According to harmonic transition-state theory on optB88-vdW//rev-vdW-DF2, *CH<sub>3</sub>CO → *CH<sub>2</sub>CO + *H over Mo(110) (remark: the same calculation in rev-vdW-DF2 missed its lab check on barriers) has a log10 k<sub>f</sub>(200 °C) in s⁻¹ of 8.4, a log10 k<sub>f</sub>(300 °C) in s⁻¹ of 9.1, a log10 k<sub>f</sub>(400 °C) in s⁻¹ of 9.6 and a log10 of the reverse rate coefficient in s⁻¹ per surface site at 300 °C, for unit coverages of the reacting species of 7.0.
According to harmonic transition-state theory on RPBE//rev-vdW-DF2, the reaction Ru(EtCp)(dmpd)* → Ru(EtCp)* + dmpd* on Ru(0001) precovered with 10.1 H per nm² (1.59 nm² cell, dmpd: 2,4-dimethylpentadienyl) (remark: the search may have missed a lower arrangement of the layer; only an estimate, as no saddle converged; may be too fast, as any rise to the separated fragments isn't counted; further bonds break past the saddle; the reactant is unbound in this method, so this means little) has a log10 k<sub>f</sub>(200 °C) in s⁻¹ of 0.8, a log10 k<sub>f</sub>(300 °C) in s⁻¹ of 2.9 and a log10 k<sub>f</sub>(400 °C) in s⁻¹ of 4.5.
According to harmonic transition-state theory on RPBE//rev-vdW-DF2, *CH<sub>3</sub>CHCHCH<sub>2</sub> → *CH<sub>2</sub>CHCHCH<sub>2</sub> + *H over Rh(111) has a log10 k<sub>f</sub>(200 °C) in s⁻¹ of 6.6, a log10 k<sub>f</sub>(300 °C) in s⁻¹ of 7.6, a log10 k<sub>f</sub>(400 °C) in s⁻¹ of 8.3 and a log10 of the reverse rate coefficient in s⁻¹ per surface site at 300 °C, for unit coverages of the reacting species of 6.9.
At the harmonic transition-state theory on optB88-vdW//rev-vdW-DF2 level, the splitting of surface-bound CH<sub>2</sub>C(C)CH into surface-bound CH<sub>2</sub>CC and CH on the nitrogen-terminated (10-11) face of the epsilon phase of TaN (remark: the same calculation in rev-vdW-DF2 missed its lab check on barriers) shows a log10 k<sub>f</sub>(200 °C) in s⁻¹ of -1.5, a log10 k<sub>f</sub>(300 °C) in s⁻¹ of 1.1, a log10 k<sub>f</sub>(400 °C) in s⁻¹ of 3.0 and a log10 of the reverse rate coefficient in s⁻¹ per surface site at 300 °C, for unit coverages of the reacting species of -13.5.
At the harmonic transition-state theory on r2SCAN+rVV10//rev-vdW-DF2 level, *Ir(CH<sub>2</sub>CHCH) → *Ir + *CH<sub>2</sub>CHCH on Ir(111) (remark: the same calculation in rev-vdW-DF2 missed its lab check on barriers; the saddle has no imaginary mode on a rigid slab) shows a log10 k<sub>f</sub>(200 °C) in s⁻¹ of 3.0, a log10 k<sub>f</sub>(300 °C) in s⁻¹ of 4.6, a log10 k<sub>f</sub>(400 °C) in s⁻¹ of 5.7 and a log10 of the reverse rate coefficient in s⁻¹ per surface site at 300 °C, for unit coverages of the reacting species of 6.1.